Simulation summary

rev-vdW-DF2 predicts that MoOBr₂ surface species on an MoSi₂(112) slab (tetragonal, Si-terminated) (remark: some starts fell apart, so it may be short-lived) has a shortest Mo–Si bond length between adsorbate and surface of 2.47 Å, a nearest-neighbor distance from adsorbate Mo to surface Mo of 3.10 Å, a shortest Br–Si bond length between adsorbate and surface of 2.43 Å, a shortest O–Si bond length between adsorbate and surface of 1.66 Å, a shortest O–Mo bond length between adsorbate and surface of 2.31 Å and a length of the longest Mo-Br bond within the adsorbed species of 2.68 Å.

rev-vdW-DF2 predicts that MoI₂* on Si-terminated Mo₃Si(110) has a shortest Mo–Si bond length between adsorbate and surface of 2.45 Å, a nearest-neighbor distance from adsorbate Mo to surface Mo of 2.51 Å, a shortest I–Mo bond length between adsorbate and surface of 2.92 Å and an internal Mo-I bond length of the adsorbate of 2.74 Å.